Calculated properties

| crystal | symmetry | theory | specific heat capacity at constant volume c$_{V}$ (T = 298 K) [J g⁻¹ K⁻¹] |
|---|---|---|---|
| Bi2O2(SeO4) | Ccce | r²SCAN | 0.299 |
| tetragonal NH$_{4}$I | - | r2SCAN+rVV10 | 0.485 |
| triple perovskite barium cobalt niobate | - | r2SCAN+U | 0.382 |
| Li$_{2}$B$_{6}$O$_{9}$F$_{2}$ | No. 9 | r²SCAN | 0.987 |
| AgTaO$_{3}$ (silver tantalate) | No. 148 | r²SCAN | 0.293 |
| CrRbSe$_{2}$ | No. 160 | r²SCAN | 0.322 |
| PdCoAgO$_{4}$ | No. 74 | r2SCAN+U | 0.381 |
| VSrHO$_{2}$ | No. 123 | r²SCAN | 0.512 |
| CaSiP$_{2}$ | No. 92 | r²SCAN | 0.659 |
| CaLaGaO4 | Pnma | r²SCAN | 0.451 |
| Cs$_{3}$BAs$_{2}$ | No. 15 | r2SCAN+rVV10 | 0.246 |
| Be2Sn2As3P | C2 | r²SCAN | 0.335 |
| Cd$_{3}$Gd$_{2}$Ba$_{4}$S$_{10}$ | No. 36 | r2SCAN+rVV10 | 0.293 |
| Ga$_{2}$SeS$_{2}$ | No. 44 | r²SCAN | 0.400 |
| rhombohedral gadolinium oxide fluoride | - | r²SCAN | 0.329 |
| PdHg$_{2}$Rb$_{2}$Br$_{8}$ | No. 12 | r2SCAN+rVV10 | 0.240 |
| FeNa$_{2}$F$_{5}$ | No. 15 | r2SCAN+U | 0.872 |
| Ba2AgO2F | R-3m | r²SCAN | 0.312 |
| α-indium(III) iodate | - | r²SCAN | 0.390 |
| PNF2 | Cmc21 | r2SCAN+rVV10 | 0.766 |
| LiCdBO$_{3}$ (lithium cadmium borate) | No. 2 | r²SCAN | 0.557 |
| Nd₃AgSiS₇ | P6₃ | r²SCAN | 0.340 |
| Ca4GeS5 | I4 | r²SCAN | 0.588 |
| Cs2CeBr4Cl2 | C2/m | r2SCAN+rVV10 | 0.275 |
| ordered Rb₀.₇₅K₀.₂₅TlCl₂ | R3̄m | r2SCAN+rVV10 | 0.281 |
| LaGaSe2 | Cm | r2SCAN+rVV10 | 0.262 |
| BaBi$_{6}$O$_{20}$P$_{4}$ | No. 2 | r²SCAN | 0.306 |
| Ag2SnSeS2 | Cmc21 | r2SCAN+rVV10 | 0.295 |
| Ga$_{5}$AgSe$_{4}$S$_{4}$ | No. 111 | r²SCAN | 0.357 |
| ZnMg$_{5}$O$_{6}$ | No. 12 | r²SCAN | 0.797 |
| SrAlSiH | P3m1 | r²SCAN | 0.503 |
| YP$_{3}$O$_{9}$ (yttrium polyphosphate) | No. 9 | r²SCAN | 0.626 |